formula	space group	system	functional	remark	result
zinc-blende AlP	F-43m	(110) surface, 7.7 Å film	DFT (LDA)	-	ionization energy 5.92 eV
SnPb2S3	Immm	(001) surface, 12.4 Å film	DFT (LDA)	-	calculated band gap Eg 0.45 eV
H4CdZnO4	P2/m	Cu substituting for Zn, 1 in 4	r2SCAN+D3(BJ)	-	net magnetic moment of the simulation cell (spin only) 1 μB; largest single-site spin moment (m_max) 0.678 μB
spinel Y₂ZnS₄	-	-	PET-OMat-S+D3(BJ) (machine-learned potential)	-	compression modulus 71 GPa
tetragonal LaYB₄C₄	P4/m, no. 83	-	PET-MAD-S 1.6 (machine-learned potential)	-	vt (polycrystal) 4.420 km/s; Debye temperature from elastic wave velocities 656.3 K
monoclinic Hf₃SnSe₂S₆	C2/m, no. 12	-	DFT (PBEsol)	-	calculated band gap Eg 0.00 eV
trigonal GaAlNAs	P3m1, no. 156	(112̄0) surface, 3.6 Å film	DFT (PBE)	doubtful: it includes the strain energy of another functional's geometry	surface energy σ 0.29 J/m^2
hexagonal diyttrium dioxide sulfide	-	-	MACE-MPA-0 (machine-learned potential)	-	enthalpy of formation -3.29 eV/atom